With DFT-r2SCAN, we obtain for a neutral Hf vacancy (site 4 of 5) in Hf5ZrN4O6 (space group Cm) (32-atom cell) a mean outward shift of the defect site's first shell of neighbours of 0.140 Å and a largest shift of a host atom of 0.363 Å.

Calculations on a neutral Te-on-Hg antisite (Te<sub>Hg</sub>) in tetragonal Cd<sub>2</sub>HgTe<sub>3</sub> (space group P-4m2, no. 115) (24-atom supercell) with M06-HF yield a calculated widest gap near the Fermi level of 5.005 eV and a calculated gap between filled and empty levels of 5.005 eV.

Calculations on a neutral Ru monovacancy (V<sub>Ru</sub>) (site 1 of 2) in monoclinic Ru<sub>2</sub>Pt<sub>5</sub>AgAl<sub>7</sub> (space group Cm, no. 8) (45-atom supercell) with r²SCAN+SOC yield a density of states within about 0.4 eV of the Fermi level of 0.520 states/eV per atom.

Calculations on the tetragonal CaRh<sub>2</sub>GaGe (1 0 0) surface (space group P4/nmm, no. 129) (d<sub>slab</sub> = 6.2 Å) with DFT-PBEsol yield a density of states within about 0.2 eV of the Fermi level of 0.452 states/eV per atom.

Calculations on the orthorhombic La<sub>3</sub>Mn<sub>2</sub>N<sub>5</sub> (1 0 0) surface (space group Immm, no. 71) (d<sub>slab</sub> = 7.2 Å) with HISS (remark: not the ground state) yield a net moment of 0.7 μB per atom.

With DFT (LDA), we obtain for Ca-site Y (Y<sub>Ca</sub>) in cubic monocalcium silicate perovskite (doped with 12.5% yttrium) (remark: doubtful) a net spin moment of the cell of 0.000 μB and a largest spin moment on one atom of 0.000 μB.

Calculations on Nb4NiInC2 (space group P-6m2) with DFT-HSE06 yield a calculated band gap of 0.0 eV.

With DFT-r2SCAN, we obtain for the tetragonal Na<sub>2</sub>ZnSiSe<sub>4</sub> (1 0 0) surface (space group I-4, no. 82) (d<sub>slab</sub> = 10.0 Å) an ionization potential of 6.0 eV.

With HSEsol, we obtain for the tetragonal LaPdSb<sub>2</sub> (1 0 0) surface (space group P4/nmm, no. 129) (d<sub>slab</sub> = 8.9 Å) a density of states within about 0.2 eV of the Fermi level of 0.573 states/eV per atom.

With N12, we obtain for the (100) surface of In2GaAlTe4 (space group I-42m) (4.1 Å film) an electron affinity of 4.2 eV.

Calculations on hexagonal Sc<sub>2</sub>Fe<sub>3</sub>Al (space group P6<sub>3</sub>/mmc, no. 194) with PET-OMat-S (machine-learned potential) (remark: without LO-TO splitting) yield a top optical phonon of 355 cm⁻¹.

With GAM, we obtain for O-site P (P<sub>O</sub>) (site 1 of 4) in vesignieite BaH<sub>2</sub>Cu<sub>3</sub>V<sub>2</sub>O<sub>10</sub> (space group C2/m, no. 12) (1 out of 20) (remark: not the ground state; doubtful: the moment doesn't fit the electron count, so bands are partly filled on this k-mesh) a net spin moment of the cell of 2.097 μB and a largest spin moment on one atom of 0.468 μB.

With DFT-r2SCAN, we obtain for the tetragonal Pt<sub>8</sub>In (1 0 0) surface (space group I4/mmm, no. 139) (d<sub>slab</sub> = 12.6 Å) a density of states within about 0.2 eV of the Fermi level of 1.131 states/eV per atom.

Calculations on N substituting for S (site 6 of 6) in NbSnS3Se (space group P3m1) (1 in 18) with rVV10 yield a substitution energy of 1.0 eV.

With DFT-r2SCAN, we obtain for Al substituting for Sn (site 3 of 6) in Sn6GeSi5 (space group Pm) (1 in 12) a lattice constant a of 7.355 Å, a lattice constant b of 4.196 Å, a lattice constant c of 10.47 Å, a mean distance from the doped site to its 4 nearest neighbours of 2.631 Å and a change in volume per atom of -1.633 %.

Calculations on the (100) surface of Rh3Pt (space group I4/mmm) (7.6 Å film) with PET-MAD-S 1.6 (machine-learned potential) yield a surface energy of 2.5 J/m².